First-principles data

With PBE0-D3(BJ)/SMD//B3LYP-D4, we obtain for aqueous HF2⁻ etching of the Si–Si bond in SiH2(NH2)-SiH3, a cluster model of Si-rich nitride (3 extra explicit H2O, [etchant] = 1 M, associative pathway) (remark: this method missed its lab check) a Gibbs energy barrier at 25 °C (largest rise from the reactants or any minimum reached first) of 44.7 kJ/mol and a log10 of the Eyring rate per bond in s⁻¹ (25 °C, 1 mol/L of etchant) of 5.0.
With RPBE, we obtain for a single Sb atom adsorbed at the B step edge (triangular microfacet) of Rh(111) (remark: not checked against measurements) an adsorption energy at the step's foot, from the free atom (negative if bound) of -4.565 eV.
With ωB97M-V/SMD//B3LYP-D4, we obtain for the aqueous cleavage of the Si-O bond of Si(CH=CH2)(CH3)2-OSiH3 (a cluster model of a silylated oxide or low-k film) by water (helped by H3PO4) (3 extra explicit H2O, [etchant] = 1 M, associative pathway) (remark: this method missed its lab check; in ωB97M-V/SMD it lies below a neighboring minimum, so is no barrier from that side) a Gibbs energy of the second transition state relative to the separated reactants (Si-O breaks and 2 H transfers, 25 °C) of 99.0 kJ/mol.
With DD-r2SCAN, we obtain for an interstitial H atom adjacent to Hf replacing Al in rhombohedral AlLaO3 (R-3c) (ground-state configuration in each charge state) (remark: not checked against measurements) a transition level above valence band (+1/0) of 2.41 eV.